Calculated properties

formula; symmetry; functional; result; measured
CsMo6Se7; #148; r²SCAN; "volumetric mass density 6.09 g/cc; energy above the convex hull of competing phases 8 meV/atom; atomization energy per atom 4.48 eV/atom; density of states at the Fermi level 0.38 per eV per atom"; density = 6.33 g/cm³ (X-ray density from lattice parameters)
MgHg2Se3; Imm2; r2SCAN+rVV10; "shear modulus 14 GPa; Young's modulus of elasticity 38 GPa"; -
YFe5B2; #123; r²SCAN; cell volume per atom 12.6 Å³/atom; -
C1b MnNiSb(111) surface; -; r²SCAN; surface formation energy 1.38 J/m^2; -